DFT results

r²SCAN+rVV10 predicts that the reaction O-SiH(NMe2)2* + NH3 → O-Si(NH2)(NMe2)2* + H2 (co-reactant's ligand exchange; following O-H* + SiH(NMe2)3 → O-SiH(NMe2)2* + HNMe2; the grafted Si is bonded to one O of the surface) on α-cristobalite SiO2(101) with 4.9 single silanols per nm² (1.63 nm² cell) (remark: charges from the smooth valence density) has a Bader charge of the reacting O atom at the transition state of -1.47 e, a Bader charge of the reacting Si atom at the transition state of 3.10 e and a Bader charge of the reacting N atom at the transition state of -1.52 e.